Sn3Au8Ba3 [C2/m]; r2SCAN; DOS at the Fermi level 0.41 per eV per atom
Ta2TiSe6 [C2/m]; r2SCAN+rVV10; reflectance at 450 nm 20 %; reflectance at 550 nm 31 %; reflectance at 633 nm 44 %; reflectance at 650 nm 46 %
Al2Co2Fe2TiHf [P-4m2]; r2SCAN; shortest Co–Al distance 2.51 angstrom; shortest Fe–Al distance 2.51 angstrom; shortest Ti–Co distance 2.51 angstrom; shortest Ti–Fe distance 2.51 angstrom; shortest Hf–Co distance 2.57 angstrom
Ag(O2)F [C2221]; r2SCAN; m_e* along c 4.7 m0; electron m* (∥ a) 9.4 m0; effective electron mass in the b direction 11 m0
Na2Cu2Si4O11·2H2O [P-1]; r2SCAN; magnetic moment 0.0 μ_B/atom
magnetoplumbite-type Ga12PbO19; HSE06; calculated E_gap 4.0 eV
Cr4GaAgS8 [F-43m]; r2SCAN; rigidity modulus 37.5 GPa; Young's modulus of elasticity 98.8 GPa; Poisson's ratio 0.32; density 4.14 g/cm³; incompressibility K 90.7 GPa; universal anisotropy index A^U 0.14
BiSn2In4 [R-3m]; r2SCAN; imaginary part of the dielectric constant due to interband transitions at 0.5 eV 204; imaginary part of the dielectric constant due to interband transitions at 0.75 eV 111; imaginary part of the dielectric constant due to interband transitions at 1 eV 66; imaginary part of the dielectric constant due to interband transitions at 1.25 eV 50; imaginary part of the dielectric constant due to interband transitions at 1.5 eV 37; imaginary part of the dielectric constant due to interband transitions at 2 eV 20
Co2FeMn [P4/mmm]; r2SCAN; imaginary part of the dielectric constant due to interband transitions at 0.5 eV 40; imaginary part of the dielectric constant due to interband transitions at 0.75 eV 34; imaginary part of the dielectric constant due to interband transitions at 1 eV 22; imaginary part of the dielectric constant due to interband transitions at 1.25 eV 21; imaginary part of the dielectric constant due to interband transitions at 1.5 eV 24; imaginary part of the dielectric constant due to interband transitions at 2 eV 24
C7H14ClN10O6Pr [P-1]; r2SCAN+rVV10; in-plane electron mass 20 m0; density of states effective mass for electrons 11 m0; effective density of states in the conduction band at room temperature 9e+20 per cm³; energy separation to the next conduction band 0.01 eV; hole effective mass m_p* 22 m0; in-plane hole effective mass m*_h,∥ 24 m0
Cs2TiSb2 [Ibam]; r2SCAN+rVV10; mean Bader effective charge Q_B of Cs 0.73 e; mean Bader effective charge Q_B of Ti 1.34 e; mean Bader effective charge Q_B of Sb -1.40 e
Au4Zn8Ga [Pmm2]; r2SCAN; imaginary part of the dielectric constant due to interband transitions at 0.5 eV 130; imaginary part of the dielectric constant due to interband transitions at 0.75 eV 79; imaginary part of the dielectric constant due to interband transitions at 1 eV 48; imaginary part of the dielectric constant due to interband transitions at 1.25 eV 33; imaginary part of the dielectric constant due to interband transitions at 1.5 eV 23; imaginary part of the dielectric constant due to interband transitions at 2 eV 20